Computed values

Within r2SCAN on HSE06 geometries, Sn on Hf's site next to interstitial N in monoclinic HfO2 (P21/c) (charge +2, spin 1/2, about C1 symmetry, nucleus: O with 1 N at 1.37 Å and 3 Hf at 2.24 to 2.41 Å, 1.37 Å from the atom with the most spin) is found to have a ¹⁷O quadrupole coupling constant of -11.9 MHz and a ∫(ρ↑ − ρ↓) dV over the atom's Voronoi cell of 0.108 electrons.